DFT results

| Formula | Symmetry | Case | Functional | Calculated bandgap energy [eV] |
|---|---|---|---|---|
| PtCuAl4 | I422 | (100)-oriented surface, 6.0 Å thick | LDA | 0.0 |
| Pt3TeS2Se3 | - | ultrathin sheet | LDA | 1.4 |